HSE gives LuNiAs (space group F$\bar{4}$3m, #216) a computed smallest direct gap of 1.47 eV.
HSE predicts that MgZn$_2$BN$_3$ (space group P6$_3$mc, #186) has a computed smallest direct gap of 1.85 eV.
HSE predicts that CaSnP$_2$Se$_6$ (space group P2$_1$, #4) has a computed smallest direct gap of 2.52 eV.
HSE predicts that α-KHF$_2$ has a computed smallest direct gap of 9.53 eV.